formula	system	method	remark	result
α-cristobalite SiO2(101) surface with 4.9 single silanol groups per nm²	C atom (in C13H17HfO4; bonded to H, 2 C and Hf; C-C 1.48 to 1.54 Å, C-Hf 2.29 Å) of the adsorbed product of the step O-Hf(MeCp)2(OMe)* + O3 → O-Hf(MeCp)(OMe)(MeCpO3)* (earlier: Hf(MeCp)2Me(OMe) binds at O-H and loses Me as CH4), coverage 0.61 × 10¹⁴ cm⁻²	PBEsol ΔSCF on r2SCAN+rVV10 geometries	not checked against measurements; the product may have lower forms	core-level C 1s binding-energy shift (relative to C bonded to H, 2 C and Hf in gaseous Hf(MeCp)2Me(OMe), 1.42, 1.42 and 2.50 Å from its heavy neighbours) -0.52 eV
uncovered (111) face of rhodium	C atom (in C2H6ClSi; bonded to 3 H and Si; one of 2 alike) of reacted SiMe2Cl2 (split into C2H6ClSi (on Rh) and Cl (on Rh)), coverage 1.01 × 10¹⁴ cm⁻²	r2SCAN ΔSCF on r2SCAN+rVV10 geometries	not checked against measurements; other products may be lower	core-level C 1s binding-energy shift (relative to C bonded to 3 H and Si in gaseous SiMe2Cl2, after adding the adsorbate-free surface's work function) -1.84 eV; initial-state part of the C 1s shift (relative to C bonded to 3 H and Si in gaseous SiMe2Cl2, after adding the adsorbate-free surface's work function) 0.20 eV; final-state (screening) part of the C 1s shift (relative to C bonded to 3 H and Si in gaseous SiMe2Cl2, after adding the adsorbate-free surface's work function) -2.04 eV
O-covered Mo(110) (0.50 ML, threefold sites, 2×1)	C atom (bonded to 3 H and C; one of 2 alike) of intact adsorbed ZnEt2, coverage 0.89 × 10¹⁴ cm⁻²	r2SCAN ΔSCF on r2SCAN+rVV10 geometries	not checked against measurements; at best metastable, as a reacted form is lower	C 1s binding energy plus adsorbate-free surface work function, minus the 1s binding energy of C bonded to 3 H and C in gaseous diethylzinc -1.44 eV; initial-state part of the C 1s shift (relative to C bonded to 3 H and C in gaseous ZnEt2, after adding the adsorbate-free surface's work function) 0.74 eV; final-state (screening) part of the C 1s shift (relative to C bonded to 3 H and C in gaseous ZnEt2, after adding the adsorbate-free surface's work function) -2.18 eV
SiO2 on the polar faces of 4H-SiC (model 2)	C atom (bonded to 3 Si at 1.79 to 1.80 Å; 0.0 Å from the defect's centre; 0.8 Å into the 4H-SiC from the interface at the C face (000-1) of 4H-SiC) at a C dangling bond (backed by three Si) (charge -1; 0.8 Å into the 4H-SiC from the interface at the C face (000-1) of 4H-SiC) in a stack	r2SCAN ΔSCF on HSE06 geometries	atoms' shifts narrowly missed their lab check; one small model of the interface	C 1s XPS peak shift toward higher binding energy relative to the mean line inside defect-free 4H-SiC -1.95 eV
amorphous Al2O3 with 7.2 OH per nm²	C atom (bonded to 3 H and Si; one of 3 alike) of intact adsorbed SiMe3(OEt), coverage 0.90 per nm²	HSE06 ΔSCF on r2SCAN+rVV10 geometries	not checked against measurements; one small patch, and a learned potential made the glass; the surface is metastable, as it has a lower form	core-level C 1s binding-energy shift (relative to C bonded to 3 H and Si in gaseous SiMe3(OEt)) 0.04 eV
Si(100)-2×1 surface saturated with H–Si–Si–OH dimers, all oriented the same way within a row	C atom (in a molecule with no bond to the surface; bonded to 3 H and Si; one of 3 alike) of intact adsorbed SiMe3(NMe2), coverage 0.85 × 10¹⁴ cm⁻²	r2SCAN ΔSCF on r2SCAN+rVV10 geometries	not checked against measurements	C 1s core-level shift relative to C bonded to 3 H and one Si in gas-phase SiMe3(NMe2) -0.55 eV; initial-state component of the C 1s chemical shift with respect to C with one Si and 3 H neighbours in N,N-dimethyltrimethylsilylamine vapour 0.47 eV; C 1s XPS shift, final-state part (ref. C bonded to 3 H and 1 Si in SiMe3(NMe2) gas) -1.02 eV
uncovered (0001) face of ruthenium	C atom (in CH3S; bonded to 3 H and S) of reacted MeSH (split into CH3S (on Ru) and H (on Ru)), coverage 0.99 × 10¹⁴ cm⁻²	PBEsol ΔSCF on r2SCAN+rVV10 geometries	not checked against measurements; other products may be lower	core-level C 1s binding-energy shift (relative to C bonded to 3 H and S in gaseous MeSH, after adding the adsorbate-free surface's work function) -1.58 eV
uncovered (110) face of tungsten	C atom (bonded to 3 H and Si; one of 2 alike) of intact adsorbed SiMe2(NMe2)2, coverage 0.88 × 10¹⁴ cm⁻²	RPBE ΔSCF on r2SCAN+rVV10 geometries	not checked against measurements; at best metastable, as a reacted form is lower	EB(C 1s) + Φ(adsorbate-free surface) − EB(C 1s, C bonded to 3 H and Si in SiMe2(NMe2)2 gas) -0.24 eV